## Ge3As2Te6 [R-3m], holes
r2SCAN + spin-orbit coupling results
remark: The undoped crystal's own electrons and holes change the coefficient by 10 μV/K or more up to 10¹⁸ per cm³ at 300 K, up to 10¹⁹ at 600 K and up to 10²⁰ at 900 K, and the second set's often at heavier doping and lower temperature too. Those values hang on the gap, and on giving electrons and holes the same relaxation time. r2SCAN usually makes a gap too narrow
Seebeck coefficient at room temperature and a carrier concentration of 1e+18 cm⁻³: 231 μV/K
Seebeck coefficient at room temperature and a carrier concentration of 1e+19 cm⁻³: 253 μV/K
Seebeck coefficient at room temperature and a carrier concentration of 1e+20 cm⁻³: 131 μV/K
Seebeck coefficient at room temperature and a carrier concentration of 1e+21 cm⁻³: 42 μV/K

## Cu3STe3V [R3m, rhombohedral], Si at the vanadium position (Si_V)
HSE results
(0/-) level relative to the valence band maximum: 0.06 eV
(0/-) level's depth below the conduction band minimum: 0.99 eV

## ZnO(000-1) covered by CuTe
r²SCAN results
energy per unit interface area: 0.81 J/m2

## C2/c Bi2Se3O10(110) on Fm-3m CaF2(111)
r2SCAN+rVV10 with HSE06 band edges results
remark: this method missed its lab check
barrier height for electrons going from the substrate to the film: -2.89 eV